First-principles data

hafnon (HfSiO₄), point defect Fe(Hf), spin state with total moment 6 μB for defect charge 0 and 5 μB for defect charge -1 by hybrid DFT (HSE06) (remark: the spin is unsure; from an extrapolated curve; such values missed their lab check) => relaxation energy (charge 0, from the geometry of charge -1) 0.92 eV, Huang Rhys factor (charge 0, from the geometry of charge -1) 24
amorphous indium gallium zinc oxide with an atomic ratio of In:Ga:Zn = 1:3:6, Zn atom (bonded to 4 O at 1.96 to 1.99 Å), undefected host, quenched structure no. 6 by r2SCAN with semicore states (remark: such values missed their lab check; a learned potential made the glass) => quadrupole coupling C_Q of ⁶⁷Zn 24.7 MHz
the aqueous cleavage of the Si-O bond of Si(OH)3-OAs(OH)2 (a cluster model of arsenic-doped oxide) by F⁻ with NH4⁺, 3 further explicit waters, etchant at 1 mol/L, its parts already together, associative path by ωB97M-V/C-PCM//B3LYP-D4 (remark: this method missed its lab check; the change with temperature is unreliable) => log10 of the Eyring rate per bond in s⁻¹ (80 °C, 1 mol/L of preassociated etchant) 5.6
W (space group Pm-3n), interstitial phosphorus diffusion, at 1 bar P2, assuming a dilute solution and no compound formation by PBEsol + harmonic transition-state theory on rescaled r2SCAN geometries and vibrations (remark: not checked against measurements) => log10 of the permeability in atoms/(m s) (100 °C) -24.0, log10 of the permeability in atoms/(m s) (400 °C) -5.4, log10 of the permeability in atoms/(m s) (800 °C) 3.2
amorphous indium-gallium oxide (1:2 In:Ga), O atom (bonded to 1 In and 2 Ga; 3.05 Å from the defect) at an O vacancy (charge 0; the missing O was bonded to 3 Ga; nearest metals Ga at 1.6 Å, Ga at 2.0 Å, Ga at 2.1 Å, In at 3.3 Å and Ga at 3.4 Å) by DFT (r2SCAN) (remark: not checked against measurements; a learned potential made the glass; includes a lasting rearrangement of the glass; with the core hole its sign may differ) => initial-state O 1s binding-energy shift (relative to its element's mean in the defect-free film) -0.27 eV, initial-state O 1s binding-energy shift (relative to the same atom without the defect) -0.04 eV
amorphous ZrO₂ film with TiN(001) top and bottom electrodes and 5.2 × 10¹⁴ cm⁻² of extra oxygen, Ti atom (bonded to 5 N at 2.00 to 2.16 Å and 1 F at 2.10 Å; bonded to the added F; in the electrode's outer plane) at F on O's site (1.9 Å into the amorphous ZrO2 from the electrode's outer plane) in a stack by PBEsol ΔSCF on r2SCAN geometries (remark: atoms' shifts narrowly missed their lab check; one small model of the interface) => core-level Ti 2p binding-energy shift (relative to the same atom without the defect) -0.35 eV, initial-state part of the Ti 2p shift (relative to the same atom without the defect) -0.19 eV, final-state (screening) part of the Ti 2p shift (relative to the same atom without the defect) -0.16 eV
gas-phase adduct of B(CH₃)₃ with N₂H₄ preceding protonolysis to B(CH₃)₂(NHNH₂) and CH₄, spin-zero state by ωB97X-D3(BJ) => B-C distance (bond that the reaction breaks) 1.62 Å, B-C Mayer bond order (bond that the reaction breaks) 1.18, H-N distance (bond that the reaction breaks) 1.02 Å, H-N Mayer bond order (bond that the reaction breaks) 0.97, B-N distance (bond that the reaction forms) 1.67 Å, B-N Mayer bond order (bond that the reaction forms) 0.76
pristine Ru(0001), gain peak (mostly the symmetric C-H stretch of CH3 bonded to C) in the infrared difference spectrum (after less before, reacting groups only, field normal to the surface, 20 cm-1 line width) of the step ZnEt2 → ZnEt* + Et*, simulation cell of 1.0 nm² by r2SCAN+rVV10 (remark: not checked against measurements; the product may have lower forms) => infrared intensity gained (per cell, as that of one line of the same height) 11 km/mol